{"formula": "Ba2SrSc2O6", "sg": "I4/mmm", "xc": "r2SCAN", "net magnetic moment μ [μ_B/atom]": 0.00}
{"formula": "BaLaH5", "sg": "No. 109", "xc": "r2SCAN", "net magnetic moment μ [μ_B/atom]": 0.00}
{"formula": "schmitterite (uranyl tellurite)", "xc": "HSE06+D3", "net magnetic moment μ [μ_B/atom]": 0.00}
{"formula": "ordered Mg0.25Cd0.75Te", "sg": "No. 38", "xc": "r2SCAN", "net magnetic moment μ [μ_B/atom]": 0.00}
{"formula": "AgMgGaTe3", "sg": "Cc", "xc": "r2SCAN+rVV10", "net magnetic moment μ [μ_B/atom]": 0.00}
{"formula": "CuMg2AlSe4", "sg": "No. 121", "xc": "r2SCAN", "net magnetic moment μ [μ_B/atom]": 0.00}
{"formula": "Ra4Sb4Se11", "sg": "Pnnm", "xc": "r2SCAN+rVV10", "net magnetic moment μ [μ_B/atom]": 0.00}
{"formula": "La5InTe4", "sg": "I4/m", "xc": "r2SCAN+rVV10", "net magnetic moment μ [μ_B/atom]": 0.00}
{"formula": "NdTa3O9", "sg": "No. 11", "xc": "r2SCAN", "remark": "4f moments left out", "net magnetic moment μ [μ_B/atom]": 0.00}
{"formula": "ordered Hf0.875Zr0.125O2", "sg": "No. 1", "xc": "r2SCAN0", "net magnetic moment μ [μ_B/atom]": 0.00}
{"formula": "Ca32Ti7WN32", "sg": "No. 1", "xc": "r2SCANh", "remark": "the magnetic order is undecided", "net magnetic moment μ [μ_B/atom]": 0.03}
{"formula": "Ag(AsF6)F", "sg": "Pnma", "xc": "r2SCAN+rVV10", "net magnetic moment μ [μ_B/atom]": 0.00}
{"formula": "CdCo16Ge7O32", "sg": "No. 215", "xc": "r2SCAN+U", "remark": "the magnetic order is undecided", "net magnetic moment μ [μ_B/atom]": 0.50}
{"formula": "palladium(IV) oxide", "sg": "No. 58", "xc": "r2SCAN", "net magnetic moment μ [μ_B/atom]": 0.00}
{"formula": "BGGS", "sg": "No. 1", "xc": "HSE06+D3", "net magnetic moment μ [μ_B/atom]": 0.00}
{"formula": "HgCd2Se2S", "sg": "No. 36", "xc": "HSE06", "net magnetic moment μ [μ_B/atom]": 0.00}